Simulation summary

| Compound | Case | Functional | Remark | Result |
|---|---|---|---|---|
| diamond-structure Ge (Fd-3m) in which Te replaces 0.463% of the atoms (N_Te = 2.0×10²⁰ cm⁻³) | periodically repeated neutral dopants, lattice constants fixed at the undoped r2SCAN values, no SOC, L-point conduction band edge | TASK on r2SCAN geometries | not checked against measurements; its carriers are neither clearly free nor bound | energy of the conduction valley at Γ relative to the band edge (undoped host) -0.077 eV; energy of the conduction valley at 0.81 of the way from Γ to X relative to the band edge (undoped host) 0.439 eV; change on doping in the energy of the conduction valley at 0.81 of the way from Γ to X relative to the band edge 0.016 eV |
| c-Ge (Fd-3m) containing 1.4×10²¹ Si atoms per cm³ on lattice sites (3.12 at.%) | periodically repeated neutral dopants, lattice constants fixed at the undoped r2SCAN values, no SOC, L-point conduction band edge | LAK on r2SCAN geometries | not checked against measurements | energy of the conduction valley at Γ relative to the band edge (undoped host) 0.032 eV; change on doping in the energy of the conduction valley at Γ relative to the band edge 0.037 eV; energy of the conduction valley at 0.81 of the way from Γ to X relative to the band edge (undoped host) 0.301 eV; change on doping in the energy of the conduction valley at 0.81 of the way from Γ to X relative to the band edge -0.025 eV |
| diamond-structure Ge (Fd-3m) in which Al replaces 0.463% of the atoms (N_Al = 2.0×10²⁰ cm⁻³) | periodically repeated neutral dopants, lattice constants fixed at the undoped r2SCAN values, no SOC, L-point conduction band edge | LAK on r2SCAN geometries | not checked against measurements | energy of the conduction valley at Γ relative to the band edge (undoped host) 0.032 eV; change on doping in the energy of the conduction valley at Γ relative to the band edge 0.008 eV; energy of the conduction valley at 0.81 of the way from Γ to X relative to the band edge (undoped host) 0.301 eV; change on doping in the energy of the conduction valley at 0.81 of the way from Γ to X relative to the band edge -0.007 eV |
| 1.56 at.% Pb-substituted Ge (Fd-3m, impurity density 6.8×10²⁰ cm⁻³) | periodic charge-neutral doping, pristine r2SCAN lattice constants, SOC not included, using the L-valley conduction band edge | TASK on r2SCAN geometries | not checked against measurements | energy of the conduction valley at Γ relative to the band edge (undoped host) -0.077 eV; change on doping in the energy of the conduction valley at Γ relative to the band edge 0.011 eV; energy of the conduction valley at 0.81 of the way from Γ to X relative to the band edge (undoped host) 0.439 eV; change on doping in the energy of the conduction valley at 0.81 of the way from Γ to X relative to the band edge -0.004 eV |